DFT results

crystal, space group, case, method, remark, result
AgCuZrTe3, C2/m, holes, HSE06+SOC, -, "Seebeck coefficient (1e+18 cm⁻³ doping, 300 K) 398 uV/K; Seebeck coefficient (1e+19 cm⁻³ doping, 300 K) 210 uV/K; Seebeck coefficient (1e+20 cm⁻³ doping, 300 K) 77 uV/K; Seebeck coefficient (1e+21 cm⁻³ doping, 300 K) 30 uV/K"
ThGeO4, I4_1/a, negative charge carriers (e⁻), HSE06+SOC, -, "Seebeck coefficient (1e+18 cm⁻³ doping, 300 K) -405 uV/K; Seebeck coefficient (1e+19 cm⁻³ doping, 300 K) -214 uV/K; Seebeck coefficient (1e+20 cm⁻³ doping, 300 K) -72 uV/K; Seebeck coefficient (1e+21 cm⁻³ doping, 300 K) -70 uV/K"
Mg7Si8O22(O2), C2/m, holes in the valence band, HSE06+SOC, "The holes are so heavy that they may hop rather than move in bands, which the calculation assumes", "Seebeck coefficient (1e+18 cm⁻³ doping, 300 K) 724 uV/K; Seebeck coefficient (1e+19 cm⁻³ doping, 300 K) 525 uV/K; Seebeck coefficient (1e+20 cm⁻³ doping, 300 K) 325 uV/K; Seebeck coefficient (1e+21 cm⁻³ doping, 300 K) 107 uV/K"
Mg3Ga2S6, R3, electrons, r²SCAN+SOC, -, "Seebeck coefficient (1e+18 cm⁻³ doping, 300 K) -368 uV/K; Seebeck coefficient (1e+19 cm⁻³ doping, 300 K) -182 uV/K; Seebeck coefficient (1e+20 cm⁻³ doping, 300 K) -55 uV/K"
MgAlO(PO4), P2_1/c, holes in the valence band, r²SCAN+SOC, "The holes are so heavy that they may hop rather than move in bands, which the calculation assumes", "Seebeck coefficient (1e+18 cm⁻³ doping, 300 K) 723 uV/K; Seebeck coefficient (1e+19 cm⁻³ doping, 300 K) 525 uV/K; Seebeck coefficient (1e+20 cm⁻³ doping, 300 K) 329 uV/K; Seebeck coefficient (1e+21 cm⁻³ doping, 300 K) 150 uV/K"
NaTmS2, R-3m, holes in the valence band, hybrid DFT (HSE06), -, "Seebeck coefficient (1e+18 cm⁻³ doping, 300 K) 568 uV/K; Seebeck coefficient (1e+19 cm⁻³ doping, 300 K) 371 uV/K; Seebeck coefficient (1e+20 cm⁻³ doping, 300 K) 188 uV/K; Seebeck coefficient (1e+21 cm⁻³ doping, 300 K) 78 uV/K"
CuAlTeSe, Cc, holes in the valence band, r²SCAN+SOC, -, "Seebeck coefficient (1e+18 cm⁻³ doping, 300 K) 432 uV/K; Seebeck coefficient (1e+19 cm⁻³ doping, 300 K) 247 uV/K; Seebeck coefficient (1e+20 cm⁻³ doping, 300 K) 119 uV/K; Seebeck coefficient (1e+21 cm⁻³ doping, 300 K) 62 uV/K"
MgS2O6F2, P-3, electrons, HSE06+SOC, -, "Seebeck coefficient (1e+18 cm⁻³ doping, 300 K) -424 uV/K; Seebeck coefficient (1e+19 cm⁻³ doping, 300 K) -232 uV/K; Seebeck coefficient (1e+20 cm⁻³ doping, 300 K) -79 uV/K"
Sc3TaO7, C222_1, holes in the valence band, r²SCAN+SOC, -, "Seebeck coefficient (1e+18 cm⁻³ doping, 300 K) 641 uV/K; Seebeck coefficient (1e+19 cm⁻³ doping, 300 K) 444 uV/K; Seebeck coefficient (1e+20 cm⁻³ doping, 300 K) 259 uV/K; Seebeck coefficient (1e+21 cm⁻³ doping, 300 K) 107 uV/K"
Ag2SO3, P21/c, electrons, r²SCAN+SOC, -, "Seebeck coefficient (1e+18 cm⁻³ doping, 300 K) -666 uV/K; Seebeck coefficient (1e+19 cm⁻³ doping, 300 K) -468 uV/K; Seebeck coefficient (1e+20 cm⁻³ doping, 300 K) -271 uV/K; Seebeck coefficient (1e+21 cm⁻³ doping, 300 K) -90 uV/K"
Zn2In2S5, P6_3mc, holes in the valence band, r²SCAN+SOC, "The undoped crystal's own electrons and holes change the coefficient by 10 μV/K or more up to 10¹⁹ per cm³ at 600 K and up to 10¹⁹ at 900 K, and the second set's often at heavier doping and lower temperature too. Those values, of which some even have their sign reversed, hang on the gap, and on giving electrons and holes the same relaxation time. r2SCAN usually makes a gap too narrow. HSE06 gives these bands a gap of 0.85 eV", "Seebeck coefficient (1e+18 cm⁻³ doping, 300 K) 548 uV/K; Seebeck coefficient (1e+19 cm⁻³ doping, 300 K) 352 uV/K; Seebeck coefficient (1e+20 cm⁻³ doping, 300 K) 168 uV/K; Seebeck coefficient (1e+21 cm⁻³ doping, 300 K) 9 uV/K"
Ba2SrTe3, P-3m1, negative charge carriers (e⁻), r²SCAN+SOC, -, "Seebeck coefficient (1e+18 cm⁻³ doping, 300 K) -488 uV/K; Seebeck coefficient (1e+19 cm⁻³ doping, 300 K) -292 uV/K; Seebeck coefficient (1e+20 cm⁻³ doping, 300 K) -119 uV/K; Seebeck coefficient (1e+21 cm⁻³ doping, 300 K) -28 uV/K"
Li2In2SiS6, Cc, holes in the valence band, HSE06+SOC, -, "Seebeck coefficient (1e+18 cm⁻³ doping, 300 K) 565 uV/K; Seebeck coefficient (1e+19 cm⁻³ doping, 300 K) 371 uV/K; Seebeck coefficient (1e+20 cm⁻³ doping, 300 K) 200 uV/K; Seebeck coefficient (1e+21 cm⁻³ doping, 300 K) 76 uV/K"
Al2AsP, I-42d, electrons, r²SCAN+SOC, -, "Seebeck coefficient (1e+18 cm⁻³ doping, 300 K) -458 uV/K; Seebeck coefficient (1e+19 cm⁻³ doping, 300 K) -264 uV/K; Seebeck coefficient (1e+20 cm⁻³ doping, 300 K) -99 uV/K; Seebeck coefficient (1e+21 cm⁻³ doping, 300 K) -25 uV/K"
CdSbP, C2, holes, r²SCAN+SOC, "The undoped crystal's own electrons and holes change the coefficient by 10 μV/K or more up to 10¹⁸ per cm³ at 600 K and up to 10¹⁹ at 900 K, and the second set's often at heavier doping and lower temperature too. Those values hang on the gap, and on giving electrons and holes the same relaxation time. r2SCAN usually makes a gap too narrow. HSE06 gives these bands a gap of 0.69 eV", "Seebeck coefficient (1e+18 cm⁻³ doping, 300 K) 446 uV/K; Seebeck coefficient (1e+19 cm⁻³ doping, 300 K) 257 uV/K; Seebeck coefficient (1e+20 cm⁻³ doping, 300 K) 113 uV/K; Seebeck coefficient (1e+21 cm⁻³ doping, 300 K) 36 uV/K"
C12H6N4O2Zn, Pc, negative charge carriers (e⁻), HSE06+SOC, -, "Seebeck coefficient (1e+18 cm⁻³ doping, 300 K) -705 uV/K; Seebeck coefficient (1e+19 cm⁻³ doping, 300 K) -507 uV/K; Seebeck coefficient (1e+20 cm⁻³ doping, 300 K) -308 uV/K; Seebeck coefficient (1e+21 cm⁻³ doping, 300 K) -101 uV/K"